Q: What does optB88-vdW//rev-vdW-DF2 give for the elementary step MoO₂I₂* + * → MoOI₂* + O* on Mo(111) (remark: the same calculation in rev-vdW-DF2 missed its lab check; it probably has a faster way to split)?
A: The ETS relative to the gas-phase reactant is -6.54 eV.

Q: What does optB88-vdW//rev-vdW-DF2 give for the reaction Ru(tmm)(CO)3* → Ru(CO)3* + tmm* on Ru(0001) precovered with 7.5 H per nm² (1.59 nm² cell, tmm: trimethylenemethane) (remark: the same calculation in rev-vdW-DF2 missed its lab check on clean surfaces' barriers; DFT didn't follow the whole path)?
A: The ETS relative to the gas-phase reactant is -2.48 eV.

Task: estimate the RPBE//rev-vdW-DF2 result for the reaction Rh(acac)(cod)* → Rh(cod)* + acac* on Rh(111) precovered with 5.7 NH per nm² (1.57 nm² cell, acac: acetylacetonate, cod: 1,5-cyclooctadiene).
Answer: ETS relative to the gas-phase reactant 3.27 eV

Q: What does RPBE//rev-vdW-DF2 give for the loss of one H atom from adsorbed HCOOH to the Ir(111) surface, leaving COOH* and H*, at a fluorine precoverage of 11.6 atoms per nm² (1.03 nm² cell) (remark: any barrier to entering the layer is left out)?
A: The ETS relative to the gas-phase reactant is 0.16 eV.